With r2SCAN, we obtain for Pd4AgZn3 in Pmmm a bulk modulus K of 153 GPa.

With r2SCAN, we obtain for tetragonal Gd1 Zn12 in I4/mmm a bulk modulus K of 94 GPa.